Computed values

Calculations on Na on Al's site in wurtzite AlN (P63mc) (charge -1, spin 1/2, about Cs symmetry, nucleus: Al with 4 N at 1.81 to 1.91 Å, 5.12 Å from the atom with the most spin, mean of 2 alike) with DD-PBE0 on HSE06 geometries yield a quadrupole coupling eQVzz/h of ²⁷Al of -7.28 MHz and a net spin on the atom (in its Voronoi cell) of 0.000 electrons.
Calculations on a defect pair of an O self-interstitial and La on the Al site (O_i–La_Al) in α-alumina (charge -1, spin 1/2, about C1 symmetry, nucleus: Al with 6 O at 1.82 to 2.18 Å, 1.85 Å from the atom with the most spin) with r2SCAN on HSE06 geometries (remark: this charge is never the stable one) yield a quadrupole coupling eQVzz/h of ²⁷Al of 7.23 MHz and a net spin on the atom (in its Voronoi cell) of -0.006 electrons.